perovskite BaTiO$_{3}$ with 2 Ti replaced by Zr in a supercell of 8 formula units, one special quasirandom structure, stress-free by GGA-PBEsol (remark: not checked against measurements) => formation energy relative to 0.75 perovskite BaTiO$_{3}$ + 0.25 perovskite BaZrO$_{3}$ 21.0 meV per formula unit